First-principles data

[rev-vdW-DF2] adsorbate-free wurtzite-structure ZnO(10-10), ordered monolayer of the carboxylic acid C12H24O2 (R-COOH → RCOO* + H*, R = undecyl, H* on a surface anion), 2.98 molecules per nm², 1 per cell: number of gauche defects in the chains = 0 per cell, mean number of surface anchoring bonds = 2 per molecule, average distance from the adsorbate's O to the surface Zn atoms it is bonded to = 2.01 Å
[rev-vdW-DF2] bare RuAl(110), ordered monolayer of the phosphonic acid C8H19O3P (R-PO(OH)2 → RPO3H* + ½ H2, R = octyl), 3.19 molecules per nm², 2 per cell (remark: r2SCAN+rVV10's magnetism here may be an artefact): number of gauche defects in the chains = 0 per cell, mean number of surface anchoring bonds = 2 per molecule, average distance from the adsorbate's O to the surface Al atoms it is bonded to = 1.89 Å, average distance from the adsorbate's O to the surface Ru atoms it is bonded to = 2.23 Å
[rev-vdW-DF2] (0001) face of bare cobalt, ordered monolayer of the phosphonic acid C12H24F3O3P (R-PO(OH)2 → RPO3H* + ½ H2, R = 12,12,12-trifluorododecyl), 3.17 molecules per nm², 1 per cell: number of gauche defects in the chains = 0 per cell, mean number of surface anchoring bonds = 3 per molecule, average distance from the adsorbate's O to the surface Co atoms it is bonded to = 2.11 Å
[rev-vdW-DF2] β-phase Si₃N₄(0001) (areal densities: OH 6.0 nm⁻², NH 6.0 nm⁻²), ordered monolayer of the silanetriol C6H7F9O3Si (O-H* + R-Si(OH)3 → O-Si(OH)2R* + H2O, R = 1H,1H,2H,2H-perfluorohexyl), 2 molecules per nm², 1 per cell (remark: the silanes aren't cross-linked): number of gauche defects in the chains = 0 per cell, mean number of surface anchoring bonds = 1 per molecule, d(Si_mol–O_surf) = 1.63 Å
[rev-vdW-DF2] unfunctionalized ZrN(100), ordered monolayer of the carboxylic acid C13H26O2 (R-COOH → RCOO* + ½ H2, R = dodecyl), 3.82 molecules per nm², 2 per cell: number of gauche defects in the chains = 0 per cell, mean number of surface anchoring bonds = 2 per molecule, average distance from the adsorbate's O to the surface Zr atoms it is bonded to = 2.21 Å
[rev-vdW-DF2] (0001) face of bare rhenium, ordered monolayer of the thiol C4H10S (R-SH → RS* + ½ H2, R = butyl), 3.81 molecules per nm², 1 per cell: number of gauche defects in the chains = 0 per cell, mean number of surface anchoring bonds = 3 per molecule, average distance from the adsorbate's S to the surface Re atoms it is bonded to = 2.39 Å
[rev-vdW-DF2] (111) face of bare rhodium, ordered monolayer of the thiol C11H25NS (R-SH → RS* + ½ H2, R = 11-aminoundecyl), 5.36 molecules per nm², 1 per cell: number of gauche defects in the chains = 0 per cell, mean number of surface anchoring bonds = 3 per molecule, average distance from the adsorbate's S to the surface Rh atoms it is bonded to = 2.46 Å
[rev-vdW-DF2] (111) face of bare platinum, ordered monolayer of the amine C4H11N (R-NH2 → RNH2*, R = butyl), 4.28 molecules per nm², 2 per cell: number of gauche defects in the chains = 0 per cell, mean number of surface anchoring bonds = 1 per molecule, average distance from the adsorbate's N to the surface Pt atoms it is bonded to = 2.16 Å
[rev-vdW-DF2] hexagonal 4H-SiC(0001) with one OH per top-layer Si, ordered monolayer of the silanetriol C6H7F9O3Si (O-H* + R-Si(OH)3 → O-Si(OH)2R* + H2O, R = 1H,1H,2H,2H-perfluorohexyl), 3.49 molecules per nm², 2 per cell (remark: on the hexagonally stacked one of this polytype's two terraces; the silanes aren't cross-linked): number of gauche defects in the chains = 0 per cell, mean number of surface anchoring bonds = 1 per molecule, average distance from the adsorbate's Si to the surface O atoms it is bonded to = 1.64 Å
[rev-vdW-DF2] (111) face of bare silver, ordered monolayer of the alkyne C14H26 (R-C≡CH → RCC* + ½ H2, R = dodecyl), 5.56 molecules per nm², 2 per cell: number of gauche defects in the chains = 0 per cell, mean number of surface anchoring bonds = 3.5 per molecule, average distance from the adsorbate's C to the surface Ag atoms it is bonded to = 2.38 Å
[rev-vdW-DF2] bare Ni(111), ordered monolayer of the carboxylic acid C12H24O3 (R-COOH → RCOO* + ½ H2, R = 11-hydroxyundecyl), 4.81 molecules per nm², 1 per cell: number of gauche defects in the chains = 0 per cell, mean number of surface anchoring bonds = 2 per molecule, average distance from the adsorbate's O to the surface Ni atoms it is bonded to = 1.94 Å
[rev-vdW-DF2] (110) face of bare molybdenum, ordered monolayer of the sulfonic acid C10H5F17O3S (R-SO3H → RSO3* + ½ H2, R = 1H,1H,2H,2H-perfluorodecyl), 3.58 molecules per nm², 1 per cell: number of gauche defects in the chains = 0 per cell, mean number of surface anchoring bonds = 3 per molecule, average distance from the adsorbate's O to the surface Mo atoms it is bonded to = 2.27 Å
[rev-vdW-DF2] adsorbate-free rutile-type SnO₂(110), ordered monolayer of the carboxylic acid C7H5F9O2 (R-COOH → RCOO* + H*, R = 1H,1H,2H,2H-perfluorohexyl, H* on a surface anion), 2.33 molecules per nm², 1 per cell (remark: sensitive to the slab's thickness): number of gauche defects in the chains = 0 per cell, mean number of surface anchoring bonds = 2 per molecule, average distance from the adsorbate's O to the surface Sn atoms it is bonded to = 2.17 Å
[rev-vdW-DF2] unfunctionalized AlN(10-10), ordered monolayer of the thiol C10H5F17S (R-SH → RS* + H*, R = 1H,1H,2H,2H-perfluorodecyl, H* on a surface anion), 3.24 molecules per nm², 1 per cell: number of gauche defects in the chains = 0 per cell, mean number of surface anchoring bonds = 2 per molecule, average distance from the adsorbate's S to the surface Al atoms it is bonded to = 2.46 Å
[rev-vdW-DF2] (100) face of bare copper, ordered monolayer of the thiol C6H5F9S (R-SH → RS* + ½ H2, R = 1H,1H,2H,2H-perfluorohexyl), 3.16 molecules per nm², 1 per cell (remark: without the metal adatoms that real thiolates bind): number of gauche defects in the chains = 0 per cell, mean number of surface anchoring bonds = 4 per molecule, average distance from the adsorbate's S to the surface Cu atoms it is bonded to = 2.37 Å